| Formula | System | Method | Remark | ΔEB(Ga 2p) with respect to the pristine-film Ga average [eV] |
|---|---|---|---|---|
| amorphous In-Ga oxide (In:Ga = 1:5) | Ga atom (with a share of the trapped electrons; neighbours O at 1.85, 1.89 and 1.91 Å; nearest metal Ga at 2.39 Å; 1.63 Å from the defect) at an O vacancy holding one H (charge -1; as H on metal; the missing O was bonded to 1 In and 2 Ga; nearest metals Ga at 1.4 Å, Ga at 1.6 Å, In at 2.4 Å, Ga at 2.9 Å and Ga at 3.4 Å) | HSE06 ΔSCF on r²SCAN geometries | not checked against measurements; a learned potential made the glass; metals trap two of the electrons, and in HSE06 such forms are almost never as stable as charge +1; without the cell's charged background, about 0.2 eV higher per unit of positive charge | -0.72 |
| gallium zinc oxide (amorphous, 5 Ga per 1 Zn) | Ga atom (with a share of the trapped electrons; neighbours O at 1.84, 1.93 and 2.10 Å; nearest metal Ga at 2.49 Å; 1.67 Å from the defect) at an O vacancy (charge 0; the missing O was bonded to 3 Ga; nearest metals Ga at 1.2 Å, Ga at 1.7 Å, Ga at 2.6 Å, Ga at 3.1 Å and Ga at 3.1 Å) | HSE06 ΔSCF on r²SCAN geometries | not checked against measurements; a learned potential made the glass; includes a lasting rearrangement of the glass | -0.25 |
| amorphous indium gallium zinc oxide with an atomic ratio of In:Ga:Zn = 1:3:2 | Ga atom (with a share of the trapped electrons; neighbours O at 1.95, 1.95 and 1.98 Å; nearest metal Zn at 2.56 Å; 1.46 Å from the defect) at an O vacancy with one H 2.6 Å away (charge -1; as H on metal; the missing O was bonded to 1 Ga and 3 Zn; the metals nearest to the vacant site are Ga at 1.5 Å, Zn at 1.7 Å, Zn at 1.8 Å, Zn at 3.0 Å and Ga at 3.3 Å) | LAK ΔSCF on r²SCAN geometries | not checked against measurements; a learned potential made the glass; metals trap two of the electrons, and in HSE06 such forms are almost never as stable as charge +1; without the cell's charged background, about 0.2 eV higher per unit of positive charge | -0.29 |
| amorphous In-Ga-Zn oxide (In:Ga:Zn = 2:3:1) | Ga atom (neighbours O at 1.84, 1.90 and 1.91 Å; H at 1.53 Å; nearest metal Ga at 2.87 Å; 1.53 Å from the defect) at an O vacancy with one H 3.9 Å away (charge -1; as H on metal; the missing O was bonded to 1 In, 2 Ga and 1 Zn; the metals nearest to the vacant site are Zn at 1.5 Å, Ga at 1.8 Å, Ga at 2.1 Å, Zn at 2.6 Å and In at 3.6 Å) | r²SCAN ΔSCF | not checked against measurements; a learned potential made the glass; metals trap two of the electrons, and in HSE06 such forms are almost never as stable as charge +1; without the cell's charged background, about 0.2 eV higher per unit of positive charge | -0.02 |
| indium gallium oxide (amorphous, 1 In per 2 Ga) | Ga atom (neighbours O at 1.81, 1.95 and 1.96 Å; H at 1.51 Å; nearest metal Ga at 2.79 Å; 1.51 Å from the defect) at an O vacancy with one H 3.4 Å away (charge +1; as H on metal; the missing O was bonded to 1 In and 3 Ga; the metals nearest to the vacant site are Ga at 1.8 Å, Ga at 2.0 Å, Ga at 2.2 Å, In at 2.7 Å and Ga at 3.3 Å) | r²SCAN ΔSCF | not checked against measurements; a learned potential made the glass; without the cell's charged background, about 0.2 eV higher per unit of positive charge | -0.46 |
| amorphous Ga2O3 (a-Ga2O3) | Ga atom (neighbours O at 1.88, 1.93, 1.97, 2.02 and 2.24 Å; nearest metal Ga at 2.70 Å; 3.68 Å from the defect) at an O vacancy (charge +2; the missing O was bonded to 3 Ga; nearest metals Ga at 1.7 Å, Ga at 2.0 Å, Ga at 2.8 Å, Ga at 3.3 Å and Ga at 3.3 Å) | HSE06 ΔSCF on r²SCAN geometries | not checked against measurements; a learned potential made the glass; includes a lasting rearrangement of the glass; without the cell's charged background, about 0.2 eV higher per unit of positive charge | 0.73 |
| gallium zinc oxide (amorphous, 1 Ga per 2 Zn) | Ga atom (neighbours O at 1.74, 1.76 and 1.79 Å; nearest metal Zn at 3.02 Å; 2.45 Å from the defect) at an O vacancy (charge +2; the missing O was bonded to 1 Ga and 2 Zn; nearest metals Zn at 2.4 Å, Ga at 2.4 Å, Zn at 3.0 Å, Zn at 3.2 Å and Zn at 3.5 Å) | r²SCAN ΔSCF | not checked against measurements; a learned potential made the glass; without the cell's charged background, about 0.2 eV higher per unit of positive charge | 0.70 |
| a-InGaZnO4 model prepared by cooling at 3 K/ps | Ga atom (with a share of the trapped electrons; neighbours O at 1.88, 1.93 and 1.94 Å; nearest metal Zn at 2.40 Å; 1.53 Å from the defect) at an O vacancy with one H 3.6 Å away (charge -1; as H on metal; the missing O was bonded to 2 In and 1 Zn; the metals nearest to the vacant site are Zn at 1.4 Å, Ga at 1.5 Å, In at 2.4 Å, Zn at 2.9 Å and Zn at 3.5 Å) | LAK ΔSCF on r²SCAN geometries | not checked against measurements; a learned potential made the glass; metals trap two of the electrons, and in HSE06 such forms are almost never as stable as charge +1; without the cell's charged background, about 0.2 eV higher per unit of positive charge | -0.37 |
| indium gallium oxide (amorphous, 3 In per 1 Ga) | Ga atom (neighbours O at 1.90, 1.98, 1.99, 2.03, 2.05 and 2.11 Å; nearest metal In at 3.04 Å; 2.22 Å from the defect) at interstitial H (charge +1; as a hydroxyl; nearest metals Ga at 2.2 Å, In at 2.6 Å, In at 3.0 Å, Ga at 3.1 Å and In at 3.2 Å) | r²SCAN ΔSCF | not checked against measurements; a learned potential made the glass; without the cell's charged background, about 0.2 eV higher per unit of positive charge | 0.07 |